1. hydroxylated tetragonal SrTiO3(001), SrO-ended, with 3.3 OH that bridge two Sr and 3.3 lattice OH per nm², etch step *Sr + *OH + HF(g) + NH3(g) → *Sr-F + H2O(g) + NH3(g) (HF turning OH into H2O, with NH3 as the proton's relay, with its F going to Sr), 1.21 nm² cell: r²SCAN+rVV10 (remark: the surface is metastable, as it has a lower form) zero-point contribution to E_coads of both molecules before reaction 0.16 eV, ZPE correction to the reaction energy (separated reactants → separated products) 0.04 eV
2. Ge(100)-(2×1), with one H on each dimer atom, etch step (*Ge)2(*GeH)GeF + HF(g) + NH3(g) → (*Ge)(*GeH)GeF2 + *GeH + NH3(g) (HF breaking the Ge-Ge back bond, with NH3 as the proton's relay), 1.28 nm² cell: r²SCAN+rVV10 zero-point vibrational energy (ZPVE) correction to the coadsorption energy of the two unreacted molecules 0.15 eV, ZPE correction to the reaction energy (separated reactants → separated products) 0.00 eV
3. α-quartz SiO₂(0001) with a surface F density of 9.7 nm⁻², etch step (*O)SiF3 + HF(g) + H2O(g) → *OH + H2O(g) + SiF4(g) (HF breaking the last Si-O back bond, with H2O as the proton's relay; once the site has reacted with 1 HF), 1.44 nm² supercell: r²SCAN+rVV10 zero-point vibrational energy (ZPVE) correction to the coadsorption energy of the two unreacted molecules 0.16 eV, ZPE correction to the reaction energy (separated reactants → separated products) 0.07 eV
4. amorphous InGaZnO₄ (6.9 OH/nm²), etch step *In + *OH + HF(g) + H2O(g) → *In-F + H2O(g) + H2O(g) (HF turning OH into H2O, with H2O as the proton's relay, with its F going to In), surface unit cell of 1.16 nm²: r²SCAN+rVV10 (remark: one patch of a glass that a learned potential made; the surface is metastable, as it has a lower form) zero-point contribution to E_coads of both molecules before reaction 0.18 eV, ZPE correction to the reaction energy (separated reactants → separated products) 0.00 eV
5. amorphous HfO₂ (6.7 OH/nm²), etch step *Hf + *OH + HCl(g) + H2O(g) → *Hf-Cl + H2O(g) + H2O(g) (HCl turning OH into H2O, with H2O as the proton's relay), surface unit cell of 1.19 nm²: r²SCAN+rVV10 (remark: one patch of a glass that a learned potential made) zero-point contribution to E_coads of both molecules before reaction 0.17 eV, ZPE correction to the reaction energy (separated reactants → separated products) 0.05 eV